According to hybrid DFT (HSE06), C on O's site next to Ge on Zr's site in monoclinic ZrO2 (P21/c) (charge -1, spin 1/2, on the O site with 4 Zr at a mean 2.21 Å, about C1 symmetry, nucleus: O with 3 Zr at 2.05 to 2.17 Å, 3.09 Å from the atom with the most spin) (remark: this charge is never the stable one) has a p-orbital spin population in the atom's PAW sphere of 0.015 electrons. At the hybrid DFT (HSE06) level, a complex of a substitutional tantalum impurity at the hafnium site and a substitutional lutetium impurity at the hafnium site in monoclinic HfO₂ (P2₁/c, no. 14) (charge +1, spin 1/2, about C1 symmetry, nucleus: O with 2 Hf at 2.14 to 2.16 Å and 1 Lu at 2.33 Å, with the most spin) shows a p-orbital spin population in the atom's PAW sphere of 0.642 electrons. According to hybrid DFT (HSE06), a complex of a substitutional magnesium impurity at the aluminum site and a substitutional magnesium impurity at the aluminum site in corundum (Al₂O₃) (charge +1, spin 3/2, about C1 symmetry, nucleus: O with 4 Al at 1.87 to 2.03 Å, 3.84 Å from the atom with the most spin) (remark: the ground state is unsure) has a p-orbital spin population in the atom's PAW sphere of 0.071 electrons. According to hybrid DFT (HSE06), O on N's site next to a vacancy of B in h-BN (P63/mmc) (at the measured lattice, charge -1, spin 1/2, about C2v symmetry, nucleus: N with 2 B at 1.39 to 1.40 Å, with the most spin, mean of 2 alike) has a p-orbital spin population in the atom's PAW sphere of 0.316 electrons.